- MoBr4 adsorbed on Si-terminated tetragonal MoSi2(112) precovered with 6.5 Br per nm², 1.24 nm² cell: r2SCAN+rVV10//rev-vdW-DF2 (remark: the layer has a lower arrangement that the search missed; a rough estimate, and no saddle; the path's top lies elsewhere) penetration barrier through the adlayer, relative to the gas-phase molecule 1.83 eV
- SiH3N(CH3)2 adsorbed on Si-terminated Mo3Si(110) precovered with 7.4 Br per nm², 1.35 nm² cell: r2SCAN+rVV10//rev-vdW-DF2 (remark: a rough estimate, and no saddle; the path's top lies elsewhere) penetration barrier through the adlayer, relative to the gas-phase molecule 0.63 eV
- SiH4 adsorbed on Rh(111) precovered with 11.9 F per nm², 1.01 nm² cell: RPBE//rev-vdW-DF2 (remark: a rough estimate, and no saddle) penetration barrier through the adlayer, relative to the gas-phase molecule 1.01 eV
- Al(N(CH3)2)3 adsorbed on Al/Ni-terminated NiAl(110) precovered with 2.4 acac per nm², 1.64 nm² cell, acac: acetylacetonate: optB88-vdW//rev-vdW-DF2 (remark: a rough estimate, and no saddle) penetration barrier through the adlayer, relative to the gas-phase molecule 0.08 eV
- Al(C2H5)3 adsorbed on Al/Sc-terminated Al3Sc(111) precovered with 3.4 N(CH3)2 per nm², 1.16 nm² cell: optB88-vdW//rev-vdW-DF2 (remark: a rough estimate, and no saddle) penetration barrier through the adlayer, relative to the gas-phase molecule 0.27 eV
- Ni(CH2CHCH2)Cp adsorbed on Si-terminated NiSi2(111) precovered with 7.8 Cl per nm², periodic surface cell of 1.15 square nanometres: rev-vdW-DF2 (remark: a rough estimate, and no saddle; the path's top lies elsewhere) penetration barrier through the adlayer, relative to the gas-phase molecule 1.68 eV
- Al(CH₃)₃ adsorbate on gamma-TiAl(110) (Al termination) precovered with I at 6.6 nm⁻², periodic surface cell of 1.37 square nanometres: RPBE//rev-vdW-DF2 (remark: may include a further rebuilding of the surface; a rough estimate, and no saddle) penetration barrier through the adlayer, relative to the gas-phase molecule 3.60 eV
- adsorbed Al(CH₃)₃ on Mo(110) with preadsorbed Cl at 8.0 atoms/nm², periodic surface cell of 1.12 square nanometres: RPBE//rev-vdW-DF2 (remark: a rough estimate, and no saddle; the path's top lies elsewhere) penetration barrier through the adlayer, relative to the gas-phase molecule 1.98 eV